Simulation summary

compound	symmetry	case	theory	remark	N(E) within ~0.2 eV of EF [states/eV per atom]
MgScNi	P-62m	(10-10) surface, 6.1 Å film	r2SCAN meta-GGA	-	0.829
ordered Ta0.8Nb0.2Ir	No. 123	(110)-oriented surface, 8.1 Å film	r2SCAN meta-GGA	doubtful	0.855
Mg6AuBi2	P-62m	(10-10) surface, 6.6 Å film	r2SCAN+SOC	doubtful	0.226
Al3V4	No. 139	-	r2SCAN meta-GGA	-	0.539
CSi7	No. 12	(100)-oriented surface, 7.5 Å film	MS-B86bl	-	0.315
AlLaSi2	No. 164	(11-20)-oriented surface, 6.2 Å film	rev-vdW-DF2	doubtful	0.279
Ti2HfSe6	No. 162	sheet, 1 layer	vdW-DF3-opt1	-	0.290
Al7Ag	No. 166	(11-20)-oriented surface, 7.2 Å film	HSE06 hybrid DFT	-	0.326